Simulation summary

With optB86b-vdW, we obtain for the antiparallel heterobilayer of HfS2 (top) and GaS (bottom) under the AbbA BaC → AbbA CbA sliding transition (anion positions in capital letters, lowest plane first, strained to remove the lattice mismatch) (remark: not checked against measurements; this method probably binds layers somewhat too strongly) an interlayer binding energy (in AbbA CbA stacking) of 20.81 meV/Å², a sliding barrier (out of AbbA CbA stacking) of 21.50 meV per unit cell, a sliding barrier per area (out of AbbA CbA stacking) of 1.914 meV/Å² and a sliding barrier (out of AbbA BaC stacking) of 6.83 meV per unit cell. Calculations on the reaction In(N2H4)2* + 3 F* → In vacancy + InF3(N2H4)2(g) at a top In atom (originally bonded to 6 F) on InF3(01-12) slab (1.17 nm² slab cell) with ωB97M-V//r2SCAN+rVV10 (remark: not checked against measurements; a state may be metastable) yield a desorption energy of the etch product of 4.84 eV. With r2SCAN meta-GGA, we obtain for a nearest-neighbor V_O–Al_Hf pair in monoclinic HfO2 (O site, CN = 4 (Hf), d_avg = 2.20 Å, M = 0 μB (q = -1), 1 μB (q = -2)) (remark: the pair isn't bound at some charges; one charge would lose its carrier to a band; from an extrapolated curve; such values missed their lab check) a relaxation energy (charge -2, from the geometry of charge -1) of 0.60 eV and a Huang Rhys factor (charge -2, from the geometry of charge -1) of 15. With r2SCAN meta-GGA, we obtain for dissolved Ag in V2N (P-31m) (rich limits set by the pure elements or spontaneous vacancies, ignoring other compounds) (remark: not checked against measurements) an equilibrium activation energy of diffusion as an interstitial, from its most stable site (V-rich) of 4.25 eV and an equilibrium activation energy of diffusion as an interstitial, from its most stable site (N-rich) of 5.90 eV.